In the lab, Au (Fm-3m) shows an electron–phonon coupling constant of 0.13 (femtosecond pump-probe reflectivity).
Task: estimate the DFT-PBEsol result for Au (Fm-3m).
Answer: electron-phonon coupling constant λ 0.166 and electronic mean free path at room temperature 35.98 nm

Task: estimate the DFT-r2SCAN result for bcc Rb.
Answer: electron-phonon coupling constant λ 0.097 and electronic mean free path at room temperature 53.64 nm

Measurements on Na (Im-3m) find an electron–phonon coupling constant of 0.16 (empirical, from tunnelling, Tc and specific heat).
Q: What does DFT-PBEsol give for Na (Im-3m)?
A: The electron-phonon coupling constant λ is 0.181 and the electronic mean free path at room temperature is 39.11 nm.

As measured, unstrained Pt (Fm-3m) has an electron–phonon coupling constant of 0.6 (empirical, from tunnelling, Tc and specific heat).
Q: What does DFT-r2SCAN give for Pt (+3% [110] uniaxial strain)?
A: The electron-phonon coupling constant λ is 0.717 and the electronic mean free path at room temperature is 5.165 nm.

Task: estimate the DFT-r2SCAN result for TaTiMo2 (Fm-3m).
Answer: electron-phonon coupling constant λ 0.810 and electronic mean free path at room temperature 4.104 nm

Task: estimate the DFT-PBEsol result for Zr3Sc (Pm-3m).
Answer: electron-phonon coupling constant λ 1.194 and electronic mean free path at room temperature 2.022 nm

As measured, K (Im-3m) has an electron–phonon coupling constant of 0.11 (point-contact (transport-like) lambda, free-electron model, point-contact spectroscopy).
Q: What does DFT-PBEsol give for K (Fm-3m)?
A: The electron-phonon coupling constant λ is 0.112 and the electronic mean free path at room temperature is 42.66 nm.

Task: estimate the DFT-PBEsol result for LiPd7 (Fm-3m).
Answer: electron-phonon coupling constant λ 0.325 and electronic mean free path at room temperature 6.815 nm

In experiments on unstrained Al (Fm-3m), the electron–phonon coupling constant is 0.38 (by McMillan's formula).
Task: estimate the DFT-PBEsol result for Al (under biaxial strain of -0.5% in the (110) plane) (remark: doubtful: the k-mesh, or the interpolation on it, may be too coarse).
Answer: electron-phonon coupling constant λ 0.404 and electronic mean free path at room temperature 23.26 nm

Q: What does DFT-r2SCAN give for L12 ScIn3 (remark: doubtful)?
A: The electron-phonon coupling constant λ is 0.545.

In the lab, unstrained In (I4/mmm) shows an electron–phonon coupling constant of 0.8 (recommended thermodynamic lambda).
Q: What does DFT-PBEsol give for In (I4/mmm) (+2.4% [100] uniaxial strain) (remark: doubtful)?
A: The electron-phonon coupling constant λ is 0.968 and the electronic mean free path at room temperature is 8.994 nm.

Experimentally, Cu (Fm-3m) has an electron–phonon coupling constant of 0.08 (femtosecond pump-probe reflectivity).
Task: estimate the DFT-PBEsol result for Cu (Fm-3m).
Answer: electron-phonon coupling constant λ 0.118 and electronic mean free path at room temperature 40.48 nm

Q: What does DFT-PBEsol give for AlB2-type ZrB2 (P6/mmm) (-0.8% uniaxial strain along [11-20])?
A: The electron-phonon coupling constant λ is 0.113 and the electronic mean free path at room temperature is 51.70 nm.

Q: What does DFT-PBEsol give for rock-salt TiC (Fm-3m)?
A: The electron-phonon coupling constant λ is 0.194 and the electronic mean free path at room temperature is 22.20 nm.

Task: estimate the DFT-r2SCAN result for B2 MgY (Pm-3m).
Answer: electron-phonon coupling constant λ 0.387 and electronic mean free path at room temperature 4.066 nm

Measurements on Hf (P63/mmc) find an electron–phonon coupling constant of 0.34 (by McMillan's formula).
Q: What does DFT-PBEsol give for Hf (Fm-3m) (remark: doubtful)?
A: The electron-phonon coupling constant λ is 1.095.